{"compound": "rhombohedral AlF6Tl(01-12)", "space_group": "R-3", "method": "band alignment in G0W0 (on r2SCAN's bands)", "G₀W₀ ionisation potential (IP) [eV]": 13.05, "electron affinity χ of the lowest-energy surface from G_0W_0 [eV]": 6.17}